First-principles data

With r²SCAN+rVV10, we obtain for an unsupported 8-cation-layer (110) slab cleaved from ferroelectric o-Hf0.5Zr0.5O2 (Pca21) (polar axis: c, ordering: alternate Hf and Zr planes, adsorbate loading per face: 4 H2O per 37 Å²) (remark: not checked against measurements) a mean bond length of OH bound to 3 cations (at the surface) of 2.26 Å, a mean Bader charge of OH bound to 3 cations (at the surface) of -0.70 e, a mean Bader charge of H2O bound to no cations (at the surface) of 0.00 e, a mean bond length of H2O bound to 1 cation (at the surface) of 2.26 Å and a mean Bader charge of H2O bound to 1 cation (at the surface) of -0.01 e.

With r²SCAN+rVV10, we obtain for a free-standing (-201) film of 6 cation layers cut from β (C2/m) Ga2O3 (indexed on a 12.2 × 3.0 × 5.8 Å cell, 2×1 cell, with 2 NH3 taken up on each face per 45 Å² cell) (remark: not checked against measurements) a mean bond length of OH bound to 3 cations (at the surface) of 2.07 Å and a mean Bader charge of OH bound to 3 cations (at the surface) of -0.67 e.

With r²SCAN+rVV10, we obtain for a substrate-free ZrO2 film 8 cation layers thick, cut parallel to the (101) plane of the non-polar Pbcn crystal (Miller indices referred to a 5.0 × 5.6 × 5.2 Å cell, 3 H2O adsorbed per 41 Å² surface cell on each side) (remark: not checked against measurements; the Pbcn crystal isn't quite a minimum) a mean bond length of OH bound to 3 cations (at the surface) of 2.31 Å, a mean Bader charge of OH bound to 3 cations (at the surface) of -0.70 e, a mean bond length of H2O bound to 1 cation (at the surface) of 2.39 Å and a mean Bader charge of H2O bound to 1 cation (at the surface) of 0.00 e.

Calculations on an unsupported 8-cation-layer (110) slab cleaved from ferroelectric o-HfO2 (Pca21) (P ∥ c, 3 HCl(ads) per face, 36 Å² cell) with r²SCAN+rVV10 (remark: not checked against measurements; some molecules are loosely bound and turn easily; sensitive to the arrangement of H) yield a mean bond length of OH bound to 3 cations (at the face with the lower vacuum level) of 2.20 Å, a mean Bader charge of OH bound to 3 cations (at the face with the lower vacuum level) of -0.67 e and a mean Bader charge of H2O bound to no cations (at the face with the lower vacuum level) of 0.03 e.